DFT results

compound, case, method, remark, result
β-Si3N4(0001) with NH2 and NH coverages of 6.0 and 6.0 nm⁻², "one impact of a neutral 25 eV Ar atom, incident along the normal, aimed at a point 0.1 Å from the highest Si atom, on a line that passes 0.52 Å from H 0.9 Å above the top and 0.98 Å from N at the top, slab at 0 K, at the moment of the greatest force on the projectile", r2SCAN molecular dynamics, "one trajectory, not a mean", "force on the bombarding species 15.5 eV/Å; distance between the projectile and the nearest Si atom 1.89 Å; projectile position along the inward surface normal, with the highest host atom as zero 0.00 Å; instantaneous projectile kinetic energy 2.87 eV"
bare Ge(100) p(2x2) slab with tilted dimers, "one impact of a neutral 15 eV Ar atom, θi = 0°, aim point 0.1 Å off the centre of the largest gap between the top atoms, impact parameters 1.88 Å to Ge (1.6 Å below the top) and 0.26 Å to Ge (3.0 Å below the top), T = 0 K, at the instant of maximum force on the projectile", r2SCAN molecular dynamics, "one trajectory, not a mean", "force on the bombarding species 17.4 eV/Å; distance between the projectile and the nearest Ge atom 1.81 Å; projectile position along the inward surface normal, with the highest host atom as zero 1.30 Å; instantaneous projectile kinetic energy 1.60 eV"
bare (0001) surface of α-Al2O3, "one impact of a neutral 50 eV Ar atom, incident along the normal, aimed at a point 0.1 Å from the highest Al atom, on a line that passes 0.10 Å from Al at the top and 1.61 Å from O 0.1 Å below the top, slab at 0 K, at the moment of the greatest force on the projectile", r2SCAN molecular dynamics, "one trajectory, not a mean", "force on the bombarding species 97.2 eV/Å; distance between the projectile and the nearest Al atom 1.31 Å; projectile position along the inward surface normal, with the highest host atom as zero -1.14 Å; instantaneous projectile kinetic energy 13.84 eV"
clean m-HfO2(-111), "one impact of a neutral 50 eV Kr atom, perpendicular incidence, aimed 0.1 Å off the highest Hf atom, path 1.69 Å from O (at the top) and 0.10 Å from Hf (0.9 Å below the top), substrate at 0 K, at maximum force on the projectile", r2SCAN molecular dynamics, "one trajectory, not a mean", "force on the bombarding species 120.5 eV/Å; distance between the projectile and the nearest Hf atom 1.51 Å; projectile position along the inward surface normal, with the highest host atom as zero -0.50 Å; instantaneous projectile kinetic energy 3.43 eV"